Simulation summary

- HfNb3 (space group No. 123): r2SCAN+SOC calculated band gap 0.00 eV
- Ba2CoAuN (space group No. 123): r2SCAN meta-GGA length of lattice vector a 5.754 Å, lattice constant c 3.532 Å, calculated density 7.733 g/cm^3, mean NN distance 2.532 Å
- B3N2P (space group No. 156): BEEF-vdW mean atomic volume 7.8 Å³ per atom
- ZrMoCo4 (space group No. 216): DFT-LDA D(E) averaged from about 0.2 eV below to about 0.2 eV above E_F 1.687 states/eV per atom
- In3Ga3P4As2 (space group P3m1): HSE06 hybrid DFT effective mass of electrons 0.20 m₀
- BaMgAsBr (space group No. 129): r2SCAN meta-GGA minimum optical phonon frequency ω_min at the Γ point (imaginary modes negative) 43.84 cm⁻¹, one-third of the trace of the high-frequency dielectric tensor 6.219, polarization-averaged long-wavelength refractive index 2.494
- Ag5ScF8 (space group No. 12): DFT (PBEsol) (remark: doubtful) one-third of the trace of the high-frequency dielectric tensor 3.565, polarization-averaged long-wavelength refractive index 1.888
- Ti4Al3Ag (space group No. 139): HSE06 hybrid DFT calculated band gap 0.00 eV
- NbGaF6 (space group No. 149), +1.6% isotropic strain within the (0001) plane: DFT (PBEsol) total energy per atom referenced to zero strain 0.213 meV/atom, average in-plane stress (tensile positive) 0.101 GPa
- In3Al2N3Sb2 (space group No. 160): PET-OMat-S (machine-learned potential) enthalpy of formation -0.05 eV/atom
- Hf2Si (space group I4/mcm), -2% uniaxial strain along [110]: DFT (PBEsol) minimum optical phonon frequency ω_min at the Γ point (imaginary modes negative) 106.5 cm⁻¹
- TiNbCu4 (space group No. 71): HISS D(E) averaged from about 0.4 eV below to about 0.4 eV above E_F 0.322 states/eV per atom